{"formula": "Ti6Sb2O", "sg": "C2/m", "xc": "PBEsol+DMFT", "largest lasting moment of a d shell in the paramagnet [μB]": 0.252, "largest instantaneous moment of a d shell [μB]": 1.702, "mass enhancement of the quasiparticles": 1.313}
{"formula": "Ca2Ni4AgSb3", "sg": "P-4m2", "case": "on the lattice of Ca2Pd4AgSb3", "xc": "PBEsol+DMFT", "largest lasting moment of a d shell in the paramagnet [μB]": 0.186, "largest instantaneous moment of a d shell [μB]": 0.985, "mass enhancement of the quasiparticles": 1.595}
{"formula": "A15 Mo₃Ge", "sg": "Pm3̄n, cubic", "xc": "PBEsol+DMFT", "largest lasting moment of a d shell in the paramagnet [μB]": 0.064, "largest instantaneous moment of a d shell [μB]": 1.743, "mass enhancement of the quasiparticles": 1.098}
{"formula": "trigonal NbPt₂SSe₅", "sg": "P3m1, trigonal", "case": "under an applied pressure of 3 GPa", "xc": "PBEsol+DMFT", "largest lasting moment of a d shell in the paramagnet [μB]": 0.240, "largest instantaneous moment of a d shell [μB]": 1.721, "mass enhancement of the quasiparticles": 1.149}
{"formula": "orthorhombic CoPtNiSi₃", "sg": "Pmm2, orthorhombic", "xc": "PBEsol+DMFT", "largest lasting moment of a d shell in the paramagnet [μB]": 0.116, "largest instantaneous moment of a d shell [μB]": 1.321, "mass enhancement of the quasiparticles": 1.135}
{"formula": "orthorhombic Ru₂Ni₃Al₃Si₂", "sg": "Amm2, orthorhombic", "case": "(001) plane strained biaxially by +2%", "xc": "PBEsol+DMFT", "largest lasting moment of a d shell in the paramagnet [μB]": 0.036, "largest instantaneous moment of a d shell [μB]": 1.381, "mass enhancement of the quasiparticles": 1.131}
{"formula": "Fe2Ni9As", "sg": "P4/mmm", "xc": "PBEsol+DMFT", "largest lasting moment of a d shell in the paramagnet [μB]": 2.546, "largest instantaneous moment of a d shell [μB]": 2.762}
{"formula": "tetragonal W₆PtNi", "sg": "P4/mmm, tetragonal", "xc": "PBEsol+DMFT", "largest lasting moment of a d shell in the paramagnet [μB]": 0.071, "largest instantaneous moment of a d shell [μB]": 1.064, "mass enhancement of the quasiparticles": 1.050}
{"formula": "hexagonal Zr₃Co₂Ga₃", "sg": "P6̄2m, hexagonal", "case": "applied [11̄00]–[0001] shear of +2.25%", "xc": "PBEsol+DMFT", "largest lasting moment of a d shell in the paramagnet [μB]": 0.127, "largest instantaneous moment of a d shell [μB]": 1.430, "mass enhancement of the quasiparticles": 1.146}
{"formula": "rhombohedral Co₃AsO₈", "sg": "R3̄m, rhombohedral", "case": "under an applied pressure of 20 GPa", "xc": "PBEsol+DMFT", "largest lasting moment of a d shell in the paramagnet [μB]": 0.586, "largest instantaneous moment of a d shell [μB]": 1.394, "mass enhancement of the quasiparticles": 2.093}
{"formula": "tetragonal CoNi₄", "sg": "I4/mmm, tetragonal", "case": "at the lattice parameters of RhNi₄", "xc": "PBEsol+DMFT", "largest lasting moment of a d shell in the paramagnet [μB]": 1.344, "largest instantaneous moment of a d shell [μB]": 1.791, "mass enhancement of the quasiparticles": 2.753}
{"formula": "hexagonal PrNi₅", "sg": "P6/mmm, hexagonal", "case": "(0001) plane strained biaxially by +2.4%, remaining dimensions unchanged", "xc": "PBEsol+DMFT", "largest lasting moment of a d shell in the paramagnet [μB]": 0.189, "largest instantaneous moment of a d shell [μB]": 1.032, "mass enhancement of the quasiparticles": 1.832}
{"formula": "Fe4MnRuPt4Ni2", "sg": "P4mm", "xc": "PBEsol+DMFT", "largest lasting moment of a d shell in the paramagnet [μB]": 3.510, "largest instantaneous moment of a d shell [μB]": 3.677}
{"formula": "tetragonal Rh₂ZnAuBi₈", "sg": "I4/mmm, tetragonal", "xc": "PBEsol+DMFT", "largest lasting moment of a d shell in the paramagnet [μB]": 0.058, "largest instantaneous moment of a d shell [μB]": 1.131, "mass enhancement of the quasiparticles": 1.034}
{"formula": "monoclinic CoIrNi₂Cu₂", "sg": "C2/m, monoclinic", "xc": "PBEsol+DMFT", "largest lasting moment of a d shell in the paramagnet [μB]": 1.215, "largest instantaneous moment of a d shell [μB]": 1.713, "mass enhancement of the quasiparticles": 2.308}
{"formula": "orthorhombic FePtPd₃Mn₃", "sg": "Pmm2, orthorhombic", "xc": "PBEsol+DMFT", "remark": "not the ground state", "largest lasting moment of a d shell in the paramagnet [μB]": 3.990, "largest instantaneous moment of a d shell [μB]": 4.081}
{"formula": "cubic Cu₆InO₈", "sg": "Fm3̄m, cubic", "xc": "PBEsol+DMFT", "largest lasting moment of a d shell in the paramagnet [μB]": 0.555, "largest instantaneous moment of a d shell [μB]": 0.903, "mass enhancement of the quasiparticles": 4.818}
{"formula": "3R-NbS₂", "xc": "PBEsol+DMFT", "largest lasting moment of a d shell in the paramagnet [μB]": 0.251, "largest instantaneous moment of a d shell [μB]": 1.690, "mass enhancement of the quasiparticles": 1.182}
{"formula": "tetragonal NbW₂Al₅", "sg": "P4/mmm, tetragonal", "xc": "PBEsol+DMFT", "largest lasting moment of a d shell in the paramagnet [μB]": 0.160, "largest instantaneous moment of a d shell [μB]": 1.694, "mass enhancement of the quasiparticles": 1.037}
{"formula": "monoclinic C₂CuN₂Se₂", "sg": "C2/m, monoclinic", "case": "under an applied pressure of 1 GPa", "xc": "PBEsol+DMFT", "largest lasting moment of a d shell in the paramagnet [μB]": 0.046, "largest instantaneous moment of a d shell [μB]": 0.420, "mass enhancement of the quasiparticles": 1.017}
{"formula": "SnFeH", "sg": "Pmma", "xc": "PBEsol+DMFT", "largest lasting moment of a d shell in the paramagnet [μB]": 0.873, "largest instantaneous moment of a d shell [μB]": 1.825, "mass enhancement of the quasiparticles": 2.623}
{"formula": "cubic Ta₃TiC₄", "sg": "Pm3̄m, cubic", "xc": "PBEsol+DMFT", "largest lasting moment of a d shell in the paramagnet [μB]": 0.054, "largest instantaneous moment of a d shell [μB]": 1.503, "mass enhancement of the quasiparticles": 1.024}
{"formula": "CdI2-type NiO₂", "case": "uniaxial [0001] strain of +3%", "xc": "PBEsol+DMFT", "largest lasting moment of a d shell in the paramagnet [μB]": 0.019, "largest instantaneous moment of a d shell [μB]": 1.191}
{"formula": "triclinic C₁₀H₁₀FeN₄O₁₀", "sg": "P1̄, triclinic", "case": "under an applied pressure of 4.5 GPa", "xc": "PBEsol+DMFT", "largest lasting moment of a d shell in the paramagnet [μB]": 3.850, "largest instantaneous moment of a d shell [μB]": 3.874}
{"formula": "trigonal SnMn₂F₆", "sg": "P3̄1m, trigonal", "xc": "PBEsol+DMFT", "largest lasting moment of a d shell in the paramagnet [μB]": 4.917, "largest instantaneous moment of a d shell [μB]": 4.925}
{"formula": "hexagonal ordered In₂Ga₀.₅Al₀.₅Pd", "sg": "P6̄m2, hexagonal", "xc": "PBEsol+DMFT", "largest lasting moment of a d shell in the paramagnet [μB]": 0.018, "largest instantaneous moment of a d shell [μB]": 0.723, "mass enhancement of the quasiparticles": 1.007}
{"formula": "Co2Al3", "sg": "I4/mmm", "xc": "PBEsol+DMFT", "largest lasting moment of a d shell in the paramagnet [μB]": 0.303, "largest instantaneous moment of a d shell [μB]": 1.335, "mass enhancement of the quasiparticles": 1.600}
{"formula": "MnFeRhGe", "sg": "F-43m", "case": "-2.4% biaxial strain in the (111) plane, other dimensions held", "xc": "PBEsol+DMFT", "largest lasting moment of a d shell in the paramagnet [μB]": 3.353, "largest instantaneous moment of a d shell [μB]": 3.548}
{"formula": "tetragonal PrNiO₂", "sg": "P4/mmm, tetragonal", "xc": "PBEsol+DMFT", "largest lasting moment of a d shell in the paramagnet [μB]": 0.724, "largest instantaneous moment of a d shell [μB]": 1.077, "mass enhancement of the quasiparticles": 8.688}
{"formula": "hexagonal IrNi₅", "sg": "P6̄2m, hexagonal", "case": "under an applied pressure of 16 GPa", "xc": "PBEsol+DMFT", "largest lasting moment of a d shell in the paramagnet [μB]": 0.245, "largest instantaneous moment of a d shell [μB]": 1.052, "mass enhancement of the quasiparticles": 1.644}
{"formula": "C14 TiCr₂", "sg": "P6₃/mmc, hexagonal", "case": "(0001) plane strained biaxially by -2%", "xc": "PBEsol+DMFT", "largest lasting moment of a d shell in the paramagnet [μB]": 0.158, "largest instantaneous moment of a d shell [μB]": 2.005, "mass enhancement of the quasiparticles": 1.230}
{"formula": "trigonal RuCo₆Ag₃", "sg": "P3m1, trigonal", "xc": "PBEsol+DMFT", "largest lasting moment of a d shell in the paramagnet [μB]": 1.033, "largest instantaneous moment of a d shell [μB]": 1.693, "mass enhancement of the quasiparticles": 2.447}